First-principles data

r2SCAN+rVV10 shifted to the HSE06 gap run on orthorhombic rubidium beryllium chloride (RbBeCl3) (Cmc2_1) finished: lowest photon energy with direct absorption coefficient α_dir ≥ 1 μm⁻¹ = 7.21 eV, calculated absorption onset relative to the band gap = 0.30 eV, lowest photon energy with direct absorption coefficient α_dir ≥ 10 μm⁻¹ = 7.97 eV, 589 nm absorption coefficient due to k-conserving transitions = 0.00 per μm, ideal solar cell efficiency for a 0.5 μm thick absorber with direct absorption only = 0.0 %
r2SCAN+rVV10 shifted to the HSE06 gap run on C8H8Cu3Na2O16 (P-1) finished: lowest photon energy with direct absorption coefficient α_dir ≥ 1 μm⁻¹ = 3.51 eV, calculated absorption onset relative to the band gap = 0.01 eV, lowest photon energy with direct absorption coefficient α_dir ≥ 10 μm⁻¹ = 3.55 eV, 589 nm absorption coefficient due to k-conserving transitions = 0.00 per μm, ideal solar cell efficiency for a 0.5 μm thick absorber with direct absorption only = 0.7 %
r2SCAN+rVV10 shifted to the HSE06 gap run on monoclinic C7H12N4O5 (P2_1) finished: lowest photon energy with direct absorption coefficient α_dir ≥ 1 μm⁻¹ = 5.37 eV, calculated absorption onset relative to the band gap = 0.05 eV, lowest photon energy with direct absorption coefficient α_dir ≥ 10 μm⁻¹ = 5.76 eV, 589 nm absorption coefficient due to k-conserving transitions = 0.00 per μm, ideal solar cell efficiency for a 0.5 μm thick absorber with direct absorption only = 0.0 %
r2SCAN shifted to the HSE06 gap run on orthorhombic yttrium titanium oxide (Y2Ti2O7) (Cmc2_1) finished: lowest photon energy with direct absorption coefficient α_dir ≥ 1 μm⁻¹ = 5.05 eV, calculated absorption onset relative to the band gap = 0.08 eV, lowest photon energy with direct absorption coefficient α_dir ≥ 10 μm⁻¹ = 5.48 eV, 589 nm absorption coefficient due to k-conserving transitions = 0.00 per μm, ideal solar cell efficiency for a 0.5 μm thick absorber with direct absorption only = 0.0 %
r2SCAN+rVV10 shifted to the HSE06 gap run on tetragonal sodium lithium tantalum selenide (NaLi2TaSe4) (P-42m) finished: lowest photon energy with direct absorption coefficient α_dir ≥ 1 μm⁻¹ = 3.60 eV, calculated absorption onset relative to the band gap = 0.17 eV, lowest photon energy with direct absorption coefficient α_dir ≥ 10 μm⁻¹ = 3.85 eV, 589 nm absorption coefficient due to k-conserving transitions = 0.00 per μm, ideal solar cell efficiency for a 0.5 μm thick absorber with direct absorption only = 0.8 %
r2SCAN+U shifted to the HSE06 gap run on AgCoPaO4 (Imma) finished: lowest photon energy with direct absorption coefficient α_dir ≥ 1 μm⁻¹ = 3.43 eV, calculated absorption onset relative to the band gap = 0.19 eV, lowest photon energy with direct absorption coefficient α_dir ≥ 10 μm⁻¹ = 4.01 eV, 589 nm absorption coefficient due to k-conserving transitions = 0.00 per μm, ideal solar cell efficiency for a 0.5 μm thick absorber with direct absorption only = 1.5 %
r2SCAN+rVV10 shifted to the HSE06 gap run on LiSiH6I (P1) finished: lowest photon energy with direct absorption coefficient α_dir ≥ 1 μm⁻¹ = 5.92 eV, calculated absorption onset relative to the band gap = 0.07 eV, lowest photon energy with direct absorption coefficient α_dir ≥ 10 μm⁻¹ = 6.31 eV, 589 nm absorption coefficient due to k-conserving transitions = 0.00 per μm, ideal solar cell efficiency for a 0.5 μm thick absorber with direct absorption only = 0.0 %
r2SCAN+rVV10 shifted to the HSE06 gap run on monoclinic cesium rubidium protactinium sulfide (Cs2RbPaS4) (P2/m) finished: lowest photon energy with direct absorption coefficient α_dir ≥ 1 μm⁻¹ = 3.01 eV, calculated absorption onset relative to the band gap = 0.29 eV, lowest photon energy with direct absorption coefficient α_dir ≥ 10 μm⁻¹ = 3.39 eV, 589 nm absorption coefficient due to k-conserving transitions = 0.00 per μm, ideal solar cell efficiency for a 0.5 μm thick absorber with direct absorption only = 4.2 %
r2SCAN shifted to the HSE06 gap run on orthorhombic Na2YWO4(PO4) (Ibca) finished: lowest photon energy with direct absorption coefficient α_dir ≥ 1 μm⁻¹ = 6.51 eV, calculated absorption onset relative to the band gap = 0.05 eV, lowest photon energy with direct absorption coefficient α_dir ≥ 10 μm⁻¹ = 6.75 eV, 589 nm absorption coefficient due to k-conserving transitions = 0.00 per μm, ideal solar cell efficiency for a 0.5 μm thick absorber with direct absorption only = 0.0 %
r2SCAN+rVV10 shifted to the HSE06 gap run on monoclinic C9H4CoN2O4 (P2_1/c) finished: lowest photon energy with direct absorption coefficient α_dir ≥ 1 μm⁻¹ = 4.22 eV, calculated absorption onset relative to the band gap = 0.16 eV, lowest photon energy with direct absorption coefficient α_dir ≥ 10 μm⁻¹ = 5.24 eV, 589 nm absorption coefficient due to k-conserving transitions = 0.00 per μm, ideal solar cell efficiency for a 0.5 μm thick absorber with direct absorption only = 0.0 %
r2SCAN+rVV10 shifted to the HSE06 gap run on monoclinic cesium calcium protactinium selenide (Cs3Ca2PaSe6) (C2/m) finished: lowest photon energy with direct absorption coefficient α_dir ≥ 1 μm⁻¹ = 3.10 eV, calculated absorption onset relative to the band gap = 0.07 eV, lowest photon energy with direct absorption coefficient α_dir ≥ 10 μm⁻¹ = 3.36 eV, 589 nm absorption coefficient due to k-conserving transitions = 0.00 per μm, ideal solar cell efficiency for a 0.5 μm thick absorber with direct absorption only = 3.2 %
r2SCAN shifted to the HSE06 gap run on rhombohedral K2PbAs2O7 (R32) finished: lowest photon energy with direct absorption coefficient α_dir ≥ 1 μm⁻¹ = 4.55 eV, calculated absorption onset relative to the band gap = 0.03 eV, lowest photon energy with direct absorption coefficient α_dir ≥ 10 μm⁻¹ = 5.11 eV, 589 nm absorption coefficient due to k-conserving transitions = 0.00 per μm, ideal solar cell efficiency for a 0.5 μm thick absorber with direct absorption only = 0.0 %
r2SCAN+rVV10 shifted to the HSE06 gap run on orthorhombic Cs2ZnSiSe4 (Fddd) finished: lowest photon energy with direct absorption coefficient α_dir ≥ 1 μm⁻¹ = 3.87 eV, calculated absorption onset relative to the band gap = 0.37 eV, lowest photon energy with direct absorption coefficient α_dir ≥ 10 μm⁻¹ = 4.69 eV, 589 nm absorption coefficient due to k-conserving transitions = 0.00 per μm, ideal solar cell efficiency for a 0.5 μm thick absorber with direct absorption only = 0.2 %
r2SCAN shifted to the HSE06 gap run on monoclinic lithium samarium dysprosium sulfide (Li3Sm2DyS6) (C2/m) (remark: 4f levels left out) finished: lowest photon energy with direct absorption coefficient α_dir ≥ 1 μm⁻¹ = 3.67 eV, calculated absorption onset relative to the band gap = 0.93 eV, lowest photon energy with direct absorption coefficient α_dir ≥ 10 μm⁻¹ = 3.75 eV, 589 nm absorption coefficient due to k-conserving transitions = 0.00 per μm, ideal solar cell efficiency for a 0.5 μm thick absorber with direct absorption only = 0.5 %
r2SCAN+U shifted to the HSE06 gap run on rhombohedral RaNi3V2O8(OH)2 (R-3m) finished: lowest photon energy with direct absorption coefficient α_dir ≥ 1 μm⁻¹ = 4.02 eV, calculated absorption onset relative to the band gap = 0.12 eV, lowest photon energy with direct absorption coefficient α_dir ≥ 10 μm⁻¹ = 4.70 eV, 589 nm absorption coefficient due to k-conserving transitions = 0.00 per μm, ideal solar cell efficiency for a 0.5 μm thick absorber with direct absorption only = 0.0 %
r2SCAN+rVV10 shifted to the HSE06 gap run on triclinic C10H6AgNO2 (P-1) finished: lowest photon energy with direct absorption coefficient α_dir ≥ 1 μm⁻¹ = 3.23 eV, calculated absorption onset relative to the band gap = 0.22 eV, lowest photon energy with direct absorption coefficient α_dir ≥ 10 μm⁻¹ = 4.33 eV, 589 nm absorption coefficient due to k-conserving transitions = 0.00 per μm, ideal solar cell efficiency for a 0.5 μm thick absorber with direct absorption only = 2.1 %
r2SCAN+rVV10 shifted to the HSE06 gap run on trigonal zinc zirconium chloride (ZnZrCl6) (P-31c) finished: lowest photon energy with direct absorption coefficient α_dir ≥ 1 μm⁻¹ = 4.66 eV, calculated absorption onset relative to the band gap = 0.05 eV, lowest photon energy with direct absorption coefficient α_dir ≥ 10 μm⁻¹ = 4.80 eV, 589 nm absorption coefficient due to k-conserving transitions = 0.00 per μm, ideal solar cell efficiency for a 0.5 μm thick absorber with direct absorption only = 0.0 %
r2SCAN+rVV10 shifted to the HSE06 gap run on C20H30Br2Th (Fmm2) finished: lowest photon energy with direct absorption coefficient α_dir ≥ 1 μm⁻¹ = 4.03 eV, calculated absorption onset relative to the band gap = 0.00 eV, lowest photon energy with direct absorption coefficient α_dir ≥ 10 μm⁻¹ = 4.10 eV, 589 nm absorption coefficient due to k-conserving transitions = 0.00 per μm, ideal solar cell efficiency for a 0.5 μm thick absorber with direct absorption only = 0.0 %
r2SCAN+U shifted to the HSE06 gap run on tetragonal manganese zirconium tantalum oxide (MnZrTaO6) (P4_2nm) finished: lowest photon energy with direct absorption coefficient α_dir ≥ 1 μm⁻¹ = 2.87 eV, calculated absorption onset relative to the band gap = 0.05 eV, lowest photon energy with direct absorption coefficient α_dir ≥ 10 μm⁻¹ = 4.29 eV, 589 nm absorption coefficient due to k-conserving transitions = 0.00 per μm, ideal solar cell efficiency for a 0.5 μm thick absorber with direct absorption only = 3.5 %
r2SCAN shifted to the HSE06 gap run on Gd3WO6(BO3) (P63) finished: lowest photon energy with direct absorption coefficient α_dir ≥ 1 μm⁻¹ = 5.05 eV, calculated absorption onset relative to the band gap = 0.23 eV, lowest photon energy with direct absorption coefficient α_dir ≥ 10 μm⁻¹ = 5.44 eV, 589 nm absorption coefficient due to k-conserving transitions = 0.00 per μm, ideal solar cell efficiency for a 0.5 μm thick absorber with direct absorption only = 0.0 %
r2SCAN+rVV10 shifted to the HSE06 gap run on rhombohedral zirconium tin oxide (ZrSnO3) (R-3) finished: lowest photon energy with direct absorption coefficient α_dir ≥ 1 μm⁻¹ = 3.80 eV, calculated absorption onset relative to the band gap = 0.86 eV, lowest photon energy with direct absorption coefficient α_dir ≥ 10 μm⁻¹ = 3.96 eV, 589 nm absorption coefficient due to k-conserving transitions = 0.00 per μm, ideal solar cell efficiency for a 0.5 μm thick absorber with direct absorption only = 0.2 %
r2SCAN+rVV10 shifted to the HSE06 gap run on GeN2I2 (C2/m) finished: lowest photon energy with direct absorption coefficient α_dir ≥ 1 μm⁻¹ = 3.22 eV, calculated absorption onset relative to the band gap = 0.41 eV, lowest photon energy with direct absorption coefficient α_dir ≥ 10 μm⁻¹ = 3.23 eV, 589 nm absorption coefficient due to k-conserving transitions = 0.00 per μm, ideal solar cell efficiency for a 0.5 μm thick absorber with direct absorption only = 2.3 %
r2SCAN shifted to the HSE06 gap run on hexagonal KSc(SeO3)2 (P6_3mc) finished: lowest photon energy with direct absorption coefficient α_dir ≥ 1 μm⁻¹ = 6.08 eV, calculated absorption onset relative to the band gap = 0.26 eV, lowest photon energy with direct absorption coefficient α_dir ≥ 10 μm⁻¹ = 6.23 eV, 589 nm absorption coefficient due to k-conserving transitions = 0.00 per μm, ideal solar cell efficiency for a 0.5 μm thick absorber with direct absorption only = 0.0 %
r2SCAN shifted to the HSE06 gap run on monoclinic KTeOF3 (P2_1) finished: lowest photon energy with direct absorption coefficient α_dir ≥ 1 μm⁻¹ = 6.01 eV, calculated absorption onset relative to the band gap = 0.09 eV, lowest photon energy with direct absorption coefficient α_dir ≥ 10 μm⁻¹ = 6.01 eV, 589 nm absorption coefficient due to k-conserving transitions = 0.00 per μm, ideal solar cell efficiency for a 0.5 μm thick absorber with direct absorption only = 0.0 %
r2SCAN+rVV10 shifted to the HSE06 gap run on triclinic C9H12O8Zn (P-1) finished: lowest photon energy with direct absorption coefficient α_dir ≥ 1 μm⁻¹ = 4.09 eV, calculated absorption onset relative to the band gap = 0.48 eV, lowest photon energy with direct absorption coefficient α_dir ≥ 10 μm⁻¹ = 4.16 eV, 589 nm absorption coefficient due to k-conserving transitions = 0.00 per μm, ideal solar cell efficiency for a 0.5 μm thick absorber with direct absorption only = 0.3 %
r2SCAN shifted to the HSE06 gap run on Cs3CuCd2F9 (C2/m) finished: lowest photon energy with direct absorption coefficient α_dir ≥ 1 μm⁻¹ = 5.00 eV, calculated absorption onset relative to the band gap = 0.95 eV, lowest photon energy with direct absorption coefficient α_dir ≥ 10 μm⁻¹ = 6.33 eV, 589 nm absorption coefficient due to k-conserving transitions = 0.00 per μm, ideal solar cell efficiency for a 0.5 μm thick absorber with direct absorption only = 0.0 %
r2SCAN+U shifted to the HSE06 gap run on LiMnInCl6 (P42nm) finished: lowest photon energy with direct absorption coefficient α_dir ≥ 1 μm⁻¹ = 4.20 eV, calculated absorption onset relative to the band gap = 0.20 eV, lowest photon energy with direct absorption coefficient α_dir ≥ 10 μm⁻¹ = 4.88 eV, 589 nm absorption coefficient due to k-conserving transitions = 0.00 per μm, ideal solar cell efficiency for a 0.5 μm thick absorber with direct absorption only = 0.0 %
r2SCAN shifted to the HSE06 gap run on CaZnNp2O8 (Cmmm) finished: lowest photon energy with direct absorption coefficient α_dir ≥ 1 μm⁻¹ = 4.06 eV, calculated absorption onset relative to the band gap = 0.84 eV, lowest photon energy with direct absorption coefficient α_dir ≥ 10 μm⁻¹ = 4.25 eV, 589 nm absorption coefficient due to k-conserving transitions = 0.00 per μm, ideal solar cell efficiency for a 0.5 μm thick absorber with direct absorption only = 0.4 %
r2SCAN shifted to the HSE06 gap run on orthorhombic KSb3O4Cl2 (Amm2) finished: lowest photon energy with direct absorption coefficient α_dir ≥ 1 μm⁻¹ = 3.28 eV, calculated absorption onset relative to the band gap = 0.30 eV, lowest photon energy with direct absorption coefficient α_dir ≥ 10 μm⁻¹ = 4.28 eV, 589 nm absorption coefficient due to k-conserving transitions = 0.00 per μm, ideal solar cell efficiency for a 0.5 μm thick absorber with direct absorption only = 2.1 %
r2SCAN shifted to the HSE06 gap run on monoclinic lanthanum titanium oxide (La2Ti3O9) (P2_1) finished: lowest photon energy with direct absorption coefficient α_dir ≥ 1 μm⁻¹ = 4.62 eV, calculated absorption onset relative to the band gap = 0.22 eV, lowest photon energy with direct absorption coefficient α_dir ≥ 10 μm⁻¹ = 5.23 eV, 589 nm absorption coefficient due to k-conserving transitions = 0.00 per μm, ideal solar cell efficiency for a 0.5 μm thick absorber with direct absorption only = 0.0 %
r2SCAN shifted to the HSE06 gap run on orthorhombic strontium yttrium copper oxide (Sr2Y2Cu2O7) (Ima2) finished: lowest photon energy with direct absorption coefficient α_dir ≥ 1 μm⁻¹ = 3.41 eV, calculated absorption onset relative to the band gap = 0.53 eV, lowest photon energy with direct absorption coefficient α_dir ≥ 10 μm⁻¹ = 3.53 eV, 589 nm absorption coefficient due to k-conserving transitions = 0.00 per μm, ideal solar cell efficiency for a 0.5 μm thick absorber with direct absorption only = 1.3 %
r2SCAN shifted to the HSE06 gap run on Cs2ReF6 (P-3m1) finished: lowest photon energy with direct absorption coefficient α_dir ≥ 1 μm⁻¹ = 4.22 eV, calculated absorption onset relative to the band gap = 0.06 eV, lowest photon energy with direct absorption coefficient α_dir ≥ 10 μm⁻¹ = 8.20 eV, 589 nm absorption coefficient due to k-conserving transitions = 0.00 per μm, ideal solar cell efficiency for a 0.5 μm thick absorber with direct absorption only = 0.0 %